Simulation summary

An Al atom (in C6H19AlN3; bonded to 3 N, and to O of the surface) of reacted Al(NMe2)3 (turned into C6H19AlN3 (with H from the slab, on Al and O)) on amorphous Al2O3 with a surface OH density of 7.2 nm⁻² (coverage 0.90 × 10¹⁴ cm⁻²) was studied in HSE06 ΔSCF on r2SCAN+rVV10 geometries (remark: its lab check passed, but had no case like this; one small patch, and a learned potential made the glass; the surface is metastable, as it has a lower form; its calibration, in a metal, may not carry over; other products may be lower), where its Al 2p3/2 XPS peak position on a binding-energy scale zeroed at the adsorbate-free surface's vacuum level and calibrated with one measured line equals 79.24 eV.